With r2SCAN+rVV10, we obtain for a C atom (bonded to 3 H and Al, and to Ti of the surface) of intact adsorbed AlMe2Cl on bare C54-TiSi2(001) (coverage 0.64 per nm²) (remark: the thin slab distorts; the surface is metastable, as it has a lower form; at best metastable, as a reacted form is lower) a shortest C–H bond of 1.09 Å, a largest bonded C–H distance of 1.11 Å, a carbon–aluminum bond length of 2.03 Å, an adsorbate–surface C–Ti bond length of 2.48 Å and a z coordinate relative to the highest non-hydrogen atom of the slab without adsorbate of 2.5 Å. With LAK on r2SCAN geometries, we obtain for a Ga atom (bonded to 4 O; 2.93 Å from the defect) at interstitial H (charge -1; as a hydroxyl; nearest metals Zn at 2.6 Å, In at 2.8 Å, Ga at 2.9 Å, Ga at 2.9 Å and In at 3.1 Å) in low-density non-crystalline InGaZnO$_{4}$ (mass density 5.53 g/cm³) (remark: such values missed their lab check; a learned potential made the glass; it may ionize in a larger cell; metals trap two of the electrons, and in HSE06 such forms are almost never as stable as charge +1) a C_Q (e²qQ/h) of ⁷¹Ga of -24.9 MHz. Calculations on the gas-phase dissociation ZnH(tBu) → ZnH + tBu with B2GP-PLYP-D3(BJ)//ωB97X-D3(BJ) (remark: not checked against measurements) yield a bond dissociation energy (BDE) at 0 K of 2.53 eV. Calculations on the reaction O-H* + Hf(MeCp)2Me(OMe) → O-Hf(MeCp)2Me* + MeOH (Hf(MeCp)2Me(OMe) = methoxo(methyl)bis(methylcyclopentadienyl)hafnium) at a full inhibitor layer of (dimethylamino)trimethylsilane (bound by SiMe3(NMe2) + H* → SiC3H9* + C2H7N; 2.5 per nm²) on amorphous HfO$_{2}$ with 6.7 OH per 100 Å² of surface (1.19 nm² supercell, gas pressure 10 Pa) with transition-state theory on ωB97M-V//r2SCAN+rVV10 (remark: not checked against measurements; a surface atom is drawn up, over an unknown barrier; an unconfirmed saddle; one patch of a glass that a learned potential made; with estimated vibrations) yield a log10 of the net turnover frequency in s⁻¹ at 150 °C, neglecting competing reactions of -21.8, a log10 of the net turnover frequency in s⁻¹ at 250 °C, neglecting competing reactions of -18.4 and a log10 of the net turnover frequency in s⁻¹ at 350 °C, neglecting competing reactions of -16.1. With rev-vdW-DF2//r2SCAN+rVV10, we obtain for the etch step (*Si)2(*SiH)SiH + H2O2(g) → (*Si)2SiH(OH) + *SiH(OH) (H2O2 breaking the Si-Si dimer bond) on Si(100)-(2×1), with one H on each dimer atom (1.18 nm² cell) (remark: r2SCAN+rVV10 missed its lab check on barriers; a higher saddle may lie on the way; a lower path may exist; other bonds change too; the etchant has already bound at the start; the saddle may be that of another motion) an activation energy barrier, intermediate as reference of 1.73 eV and an energy of the transition state relative to the isolated reactants of 0.49 eV. Calculations on breakdown of CH$_{2}$CCHCCH$_{2}$ already adsorbed on Al/Sc-terminated Al$_{3}$Sc(111) into CH$_{2}$CCH* and CH$_{2}$C* with harmonic transition-state theory on r2SCAN+rVV10//rev-vdW-DF2 (remark: the same calculation in rev-vdW-DF2 missed its lab check on barriers) yield a log10 of the forward rate constant in s⁻¹ at 200 °C of 1.5, a log10 of the forward rate constant in s⁻¹ at 300 °C of 3.7, a log10 of the forward rate constant in s⁻¹ at 400 °C of 5.2 and a 300 °C reverse rate constant per site at unit coverages, log10(k/s⁻¹) of 4.4. With r2SCAN ΔSCF, we obtain for a hydroxyl's O at interstitial H (charge -1; with two electrons trapped on metals) in amorphous In-Zn oxide (In:Zn = 1:5) (remark: a learned potential made the glass; without the cell's charged background, about 0.2 eV higher per unit of positive charge; most sites may ionize in a larger cell; some sites include a lasting rearrangement of the glass; most sites are probably less stable than at charge +1) a site-averaged O 1s CLS (8 sites, site BE minus mean O BE in the defect-free film) of 1.01 eV, a minimum ΔE$_{B}$(O 1s) over 8 sites, referenced to the mean for O in the defect-free film of 0.10 eV, a ΔBE(O 1s) relative to the O mean in the defect-free film (max of 8 sites) of 1.47 eV, a chemical shift of the O 1s binding energy with respect to its average in the defect-free film, averaged over the 3 O atoms bound to 1 In and 2 Zn of 1.20 eV and an avg. ΔBE(O 1s) (3 sites bonded to 3 Zn, vs. mean O BE of the defect-free film) of 1.01 eV. Calculations on ZrO$_{2}$ (polar orthorhombic, No. 29) doped with Ca and Ta on 3.12% and 6.25% of the cation sites respectively (zero stress, one Zr$_{29}$Ta$_{2}$CaO$_{64}$ special quasirandom structure (SQS)) with LDA (remark: not checked against measurements) yield an a lattice parameter of 5.212 Å, a b-axis length of 5.011 Å and a lattice parameter c of 5.030 Å. Calculations on the gas-phase reaction MoH2Cp2 + HOSiH2OSiH2OH → MoH(OSiH2OSiH2OH)Cp2 + H2 (path: proton relay through the neighboring OH; second reactant: a molecular model of a pair of neighbouring silanols; surface modeled: silica) with transition-state theory with Eckart tunneling on PBE0-D3(BJ)//ωB97X-D3(BJ) (remark: not checked against measurements; the direct proton transfer may be lower) yield a base-10 logarithm of the limiting high-pressure rate constant k$_{∞}$ in cm³ molecule⁻¹ s⁻¹ at 100 °C of -38.0, a base-10 logarithm of the limiting high-pressure rate constant k$_{∞}$ in cm³ molecule⁻¹ s⁻¹ at 200 °C of -33.4, a base-10 logarithm of the limiting high-pressure rate constant k$_{∞}$ in cm³ molecule⁻¹ s⁻¹ at 300 °C of -30.4 and a base-10 logarithm of the limiting high-pressure rate constant k$_{∞}$ in cm³ molecule⁻¹ s⁻¹ at 400 °C of -28.3. Calculations on a substrate-free ZrO$_{2}$ film 8 cation layers thick, cut parallel to the ($\bar{1}$01) plane of the monoclinic P21/c crystal (1 O replaced by 2 F apiece on each surface per 35 Å² cell) with LDA on r2SCAN+rVV10 geometries (remark: not checked against measurements) yield a surface energy γ (mean of both faces, relative to the crystal and free HF and H2O at 0 K) of 0.4 J/m^2, an energy with respect to the bulk monoclinic (P21/c) phase and isolated HF and H$_{2}$O molecules at 0 K of 101.5 meV per cation, a ΔE per O → 2 F exchange vs. the bare slab (HF in, H$_{2}$O out, negative if favorable) of -2.538 eV and an absolute difference in E$_{vac}$ between the top and bottom surfaces of 0.00 eV. Calculations on the gas-phase reaction CH2CCHCCH → CH2CCCCH + H with RPBE//PBE0-D3(BJ) yield a reaction enthalpy at 298 K of 307.0 kJ/mol. Calculations on As on O's site in α-Al2O3 [R-3c] (charge +5, As relaxed off the site, like an interstitial beside a vacancy, no free-carrier scattering, 1e20 defects/cm³, averaged over directions) with HSE06 (partly with r2SCAN force constants) + T-matrix and Boltzmann transport (remark: the same calculation in r2SCAN missed its lab check on dopants that give free carriers; rough, as an atom is too loosely held to be harmonic) yield a κ$_{L}$ (300 K, defect mass perturbation only) of 31.4 W m⁻¹ K⁻¹. Calculations on Al-terminated θ-CuAl2(110) with one surface Al vacancy per cell (cut with its top layer 1.35 Å above the next (Al) layer, termination variant 1, 163 Å² surface cell) with r2SCAN + Boltzmann transport (remark: this method missed its lab check on pure metals) yield a complement of the specularity parameter, 1 - p (0 for specular scattering) of 0.613, a (ρ$_{film}$ − ρ$_{0}$)·t/2 for a thick film with two identical surfaces, averaged over current directions of 8.03 μΩ cm nm, a thickness-normalized surface resistivity contribution, Δρ·t per surface, thick film, [001] current direction of 6.69 μΩ cm nm, a thickness-normalized surface resistivity contribution, Δρ·t per surface, thick film, [1$\bar{1}$0] current direction of 9.39 μΩ cm nm, a diffuse-scattering cross-section of a single defect of 37.0 Å² and an added resistivity × thickness versus the clean surface, scaled to one defect per nm² of 4.85 μΩ cm nm. Calculations on an H atom (neighbours Zn at 1.76 Å (which has 3 O), Zn at 1.80 Å (4 O); nearest O at 2.22 and 2.30 Å) with the most spin in its sphere at interstitial H (charge 0; as H on metal; nearest metals Zn at 1.8 Å, Zn at 1.8 Å, Ga at 2.4 Å, Ga at 2.7 Å and Zn at 3.0 Å) in amorphous In-Ga-Zn oxide (In:Ga:Zn = 1:3:6) with LAK on r2SCAN geometries (remark: a learned potential made the glass; the structure isn't a minimum in HSE06; this form is never the stable one in HSE06) yield a s contribution to the local spin moment in the PAW sphere of 0.212 electrons. Calculations on the second reaction intermediate of Nb-O bond breaking in the wet etching of Nb2O5 by aqueous HF2⁻ (cluster model NbO(OH)2-ONbO(OH)2) (3 further explicit waters, etchant at 1 mol/L, a path on which the metal first binds the new group; at this point: with the bond whole and a new group other than water on the metal) with ωB97M-V/SMD//B3LYP-D4 yield a Wiberg bond index of the Nb–O bond to the leaving group of 0.79, a charge of the central Nb in Knizia's intrinsic atomic orbital scheme of 1.88 e and an intrinsic atomic orbital (IAO) charge of the departing oxygen of -0.80 e. With DD-r2SCAN, we obtain for the $\mathrm{Va_{Ge}}$ defect in diamond-cubic Ge [Fd$\bar{3}$m] (net magnetization 1 μB (q = -3), 0 μB (q = -4)) (remark: one charge would lose its carrier to a band; such values missed their lab check) a vertical emission energy for recombination of a valence band hole with the defect in charge state -4 of 0.68 eV. With transition-state theory on HSE06-D3(BJ)//r2SCAN+rVV10, we obtain for the reaction O-H* + Mo(cht)(CO)3 → O-Mo(CO)3(cht·H)* (Mo(cht)(CO)3 = tricarbonyl(cycloheptatriene)molybdenum) at a full inhibitor layer of acetic acid (bound by AcOH + OH* → C2H3O2* + H2O; 3.4 per nm²), less one molecule per cell, on amorphous SiO$_{2}$ with 4.1 OH per 100 Å² of surface (1.45 nm² supercell, gas pressure 10 Pa) (remark: not checked against measurements; one patch of a glass that a learned potential made; the slab has a lower form; with estimated vibrations) an Arrhenius activation energy at 250 °C, relative to the adsorbed state of 1.22 eV, a common logarithm of the forward reaction rate coefficient (per second, from the adsorbed state) at 250 °C of -0.2, a lg(k$_{rev}$/s⁻¹), T = 250 °C of 4.7 and a log10 of the forward rate per site in s⁻¹ at 250 °C, ignoring the reverse reaction of -6.9. Calculations on the gas-phase reaction CH3CH(CH3)NCHCHO → CH3CHCH2 + NHCHCHO with rev-vdW-DF2//PBE0-D3(BJ) (remark: not checked against measurements) yield a reaction enthalpy at 298 K of 98.6 kJ/mol. Calculations on the gas-phase dissociative electron attachment e⁻ + SiMe2(OMe) → SiMe(OMe)⁻ + CH3 with CCSD(T)//ωB97X-D3(BJ) (remark: not checked against measurements) yield a thermochemical onset at 0 K of 2.05 eV. Calculations on the gas-phase dissociative electron attachment e⁻ + InH2(OMe) → InH2 + OCH3⁻ with CCSD(T)//ωB97X-D3(BJ) (remark: not checked against measurements) yield a thermochemical onset at 0 K of 1.88 eV. With ωB97X-D3(BJ), we obtain for the gas-phase ligand exchange TiBr4 + Zn(C2H5)2 → Ti(C2H5)Br3 + Zn(C2H5)Br a molar reaction entropy Δ$_{r}$S at T = 298 K and p = 1 bar of 18.0 J/(mol K) and a ΔZPVE from reactants to products of -1.0 kJ/mol. With binary-encounter-Bethe (BEB) theory on Hartree-Fock orbitals with an ωB97M-V threshold, we obtain for gaseous AlBr3(py) (name: tribromo(pyridine)aluminium) (remark: not checked against measurements) a peak value of the total electron ionisation cross-section Q$_{ion}$ of 25.5 Å² and a position of the maximum in the electron ionisation cross-section of 68 eV. With transition-state theory on optB88-vdW//r2SCAN+rVV10, we obtain for the reaction MoCl5 → MoCl5* (between the inhibitors) at a full inhibitor layer of aniline (bound by aniline + OH* → C6H6N* + H2O; 3.6 per nm²) on w-CoO(0001) with a bridging OH density of 5.7 × 10¹⁴ cm⁻² (Co native oxide model) (1.40 nm² supercell, gas pressure 10 Pa) (remark: not checked against measurements; from a constrained structure, not a true saddle; its electronic state is in doubt; the adsorbed precursor is ionized, so this holds only at about one per cell; the top may be a constrained point on the way into the layer; this method nearly closes the oxide's gap; with estimated vibrations) a common logarithm of the forward reaction rate coefficient (per second, from the adsorbed state) at 400 °C of 7.8. With r²SCAN, we obtain for S on Si's site in NiSi [Pnma] a ΔV$_{rel}$, 192-site supercell of 2.2 Å3, a d$_{min}$(defect–Ni) of 2.19 Å, an off-centre displacement of the S defect atom from its site of 0.08 Å and a Bader net charge of the sulfur atom forming the defect of -0.65 e.